We ran DFT (r2SCAN) on ScTiGe (No. 129) and found that its density of states within about 0.4 eV of the Fermi energy is 0.779 states/eV per atom. We ran r2SCAN+SOC on Ba2PtCu (No. 160) and found that its density of states within about 0.4 eV of the Fermi energy is 0.707 states/eV per atom. We ran DFT (r2SCAN) on MoSi2-type Au2Al (No. 139) and found that its density of states within about 0.4 eV of the Fermi energy is 0.225 states/eV per atom, its G_Hill is 29.91 GPa, its VRH-averaged elastic modulus E is 84.09 GPa, its elastic constant C11 is 160.7 GPa, its elastic constant C12 is 134.7 GPa and its elastic constant C13 is 137.9 GPa. We ran WC on titanium(II) sulfide (No. 194) and found that its density of states within about 0.4 eV of the Fermi energy is 0.642 states/eV per atom. We ran PBEsol+SOC on ZnCdS2 (No. 123) (periodic 1/1 multilayer) and found that its density of states within about 0.4 eV of the Fermi energy is 0.234 states/eV per atom. We ran DFT (r2SCAN) on Ru2Ni4Al2C (No. 123) and found that its density of states within about 0.4 eV of the Fermi energy is 0.725 states/eV per atom. We ran DFT (r2SCAN) on Os8AlGa (No. 83) (periodic 1/1 multilayer) and found that its density of states within about 0.4 eV of the Fermi energy is 0.917 states/eV per atom. We ran hybrid DFT (HSE06) on Zr8TeSe2S (No. 10) (periodic 2/2 multilayer) and found that its density of states within about 0.4 eV of the Fermi energy is 0.383 states/eV per atom. When AlGaB2N3Sb (No. 160) (periodic 1/1 multilayer) is calculated with rev-vdW-DF2, the density of states within about 0.4 eV of the Fermi energy is 0.101 states/eV per atom. When IrCd2Sn2 (No. 41) (periodic 1/1 multilayer) is calculated with hybrid DFT (HSE06), the density of states within about 0.4 eV of the Fermi energy is 0.409 states/eV per atom. We ran DFT-LDA on Ge2AsP (Amm2) (3 + 3 superlattice) (remark: doubtful: the k-mesh, or the interpolation on it, may be too coarse) and found that its density of states within about 0.4 eV of the Fermi energy is 0.245 states/eV per atom. When Sc2AsS (R-3m) is calculated with HSE12s, the density of states within about 0.4 eV of the Fermi energy is 0.307 states/eV per atom. We ran AM05 on Lu2SbBi (No. 166) and found that its density of states within about 0.4 eV of the Fermi energy is 0.174 states/eV per atom. When Cr2TiTe2Se2 (No. 8) (periodic 1/1 multilayer) is calculated with vdW-DF2, the density of states within about 0.4 eV of the Fermi energy is 0.539 states/eV per atom, the spin polarization around the Fermi energy is 38.94 % and the maximum atom-resolved spin moment is 3.273 μ_B. We ran mBEEF on MnSeS (No. 156) (periodic 1/1 multilayer) and found that its density of states within about 0.4 eV of the Fermi energy is 0.196 states/eV per atom, its spin polarization around the Fermi energy is 73.09 % and its maximum atom-resolved spin moment is 3.334 μ_B. We ran hybrid DFT (HSE06) on PtGe2 (Fm-3m) and found that its density of states within about 0.4 eV of the Fermi energy is 0.331 states/eV per atom. We ran MS-PBEl on Pt10CdIn (No. 65) (periodic 1/1 multilayer) (remark: doubtful: the average over energy may be far from the value at the Fermi level itself, and can even change the other way) and found that its density of states within about 0.4 eV of the Fermi energy is 0.839 states/eV per atom. When Ti2C (P-3m1) is calculated with PBEsol+D3(BJ)-ATM, the density of states within about 0.4 eV of the Fermi energy is 0.823 states/eV per atom. We ran hybrid DFT (HSE06) on TaWAs2 (Pmc21) (1 + 1 superlattice) and found that its density of states within about 0.4 eV of the Fermi energy is 0.304 states/eV per atom. We ran DFT-LDA on TaNbMo6 (No. 123) (periodic 1/1 multilayer) and found that its density of states within about 0.4 eV of the Fermi energy is 0.530 states/eV per atom. When Nb2Ir2SiGe (No. 187) is calculated with MS-PBEl, the density of states within about 0.4 eV of the Fermi energy is 0.332 states/eV per atom. When yttrium nickel borocarbide (No. 139) is calculated with DFT (PBEsol), the density of states within about 0.4 eV of the Fermi energy is 0.417 states/eV per atom. We ran hybrid DFT (HSE06) on TiAlRu (No. 47) (periodic 1/1 multilayer) and found that its density of states within about 0.4 eV of the Fermi energy is 0.439 states/eV per atom. When aluminum monotelluride (No. 194) is calculated with DFT (PBEsol), the density of states within about 0.4 eV of the Fermi energy is 0.332 states/eV per atom. When CrFeIr2 (No. 25) is calculated with WC, the density of states within about 0.4 eV of the Fermi energy is 0.952 states/eV per atom. When La4Au3Ga (No. 25) is calculated with DFT (PBEsol), the density of states within about 0.4 eV of the Fermi energy is 0.989 states/eV per atom. When Ti2Fe3Pt3 (No. 47) is calculated with DFT (r2SCAN) (remark: doubtful), the density of states within about 0.4 eV of the Fermi energy is 0.511 states/eV per atom, the spin polarization around the Fermi energy is -78.94 % and the maximum atom-resolved spin moment is 2.771 μ_B. When AlGaTe2 (No. 123) (periodic 1/1 multilayer) is calculated with DFT (r2SCAN), the density of states within about 0.4 eV of the Fermi energy is 0.379 states/eV per atom. When MnP-type NiSi (Pnma) is calculated with SOGGA, the density of states within about 0.4 eV of the Fermi energy is 0.262 states/eV per atom. We ran DFT (r2SCAN) on YInN (No. 156) (periodic 2/2 multilayer) and found that its density of states within about 0.4 eV of the Fermi energy is 0.396 states/eV per atom. We ran rev-vdW-DF2 on GePoTe (No. 11) and found that its density of states within about 0.4 eV of the Fermi energy is 0.476 states/eV per atom. When Nb5RuSiGe (No. 115) (periodic 2/2 multilayer) is calculated with MS-B86bl, the density of states within about 0.4 eV of the Fermi energy is 0.490 states/eV per atom.